According to DFT (r2SCAN), HfO2 in #139 has an E_f of -3.58 eV/atom. Experimentally, HfO2 (phase not stated) has a formation enthalpy of -1118 kJ/mol (298 K). According to DFT (r2SCAN), CuAuCdZn in #129 has a density of 11.55 g/cm^3, a cohesive energy Ec of 2.58 eV/atom and a N(EF) of 0.23 per eV per atom. At the r2SCANh level, Cu4B12S7 in #24 shows a calculated Eg^dir of 1.92 eV and a density of 3.42 g/cm^3. According to DFT (r2SCAN), Tb2AuGe6 in #8 has a cell volume per atom of 20.7 Å³ per atom. According to a learned potential, harmonic, on a structure that the potential relaxed and DFT didn't, Cs3Al2Cr4F21 in Cmcm has a MLIP-predicted lowest ω_opt(Γ) (< 0 if imaginary) of 26 cm-1, a MLIP highest zone-center phonon frequency without the non-analytical correction of 722 cm-1, a lowest cell-doubling zone-boundary phonon frequency (MLIP, imaginary modes shown as negative) of -56 cm-1, a frequency of the most unstable phonon mode with a machine-learned interatomic potential (negative, or 0 if all modes are stable) of -56 cm-1 and a highest phonon frequency from a machine-learned interatomic potential of 732 cm-1. According to DFT-PBE, Hf2Rh3Si2 in Pbam has a density of 10.94 g/cm^3, a formation energy with respect to competing phases of -33 meV atom⁻¹, a cohesive energy Ec of 6.61 eV/atom and a N(EF) of 0.40 per eV per atom. At the DFT-PBE level, RbFeS2 in #15 shows a cell volume per atom of 27.3 Å³ per atom. At the hybrid DFT (HSE06) level, Sr4Co3O9 in Cm shows an Eg^HSE06 of 2.60 eV. At the DFT (r2SCAN) level, Fe2Co2B3P in P21/m shows a cell volume per atom of 8.7 Å³ per atom. At the DFT (r2SCAN) level, UFe2SiC in #63 shows a net magnetic moment μ of 0.00 Bohr magnetons per atom. According to DFT (r2SCAN), NiP3 in Im-3 has a density of 4.25 g/cm^3, a formation energy with respect to competing phases of -6 meV atom⁻¹, a cohesive energy Ec of 4.04 eV/atom and a N(EF) of 0.48 per eV per atom. In experiments on it, the density is 4.16 g/cm³ (pycnometry). According to DFT (r2SCAN), Cs2AgO in C2/m has a net magnetic moment μ of 0.00 Bohr magnetons per atom. According to r2SCAN+U, Ba6Co5NbO17 in P1 has a density of 6.14 g/cm^3 and a formation energy with respect to competing phases of 2 meV atom⁻¹. According to hybrid DFT (HSE06), CmBO3 in P21/m has a largest atom-resolved magnetic moment of 6.44 μB, a volume magnetization μ0M of 0.00 T and an energy by which FM order is favored over the best competing order of -3 meV per magnetic atom. According to DFT-PBE, Fe3GaAs in P-6m2 has a net magnetic moment μ of 1.25 Bohr magnetons per atom. At the DFT-PBE level, Li6AlSi in R-3m shows an E_f of -0.19 eV/atom.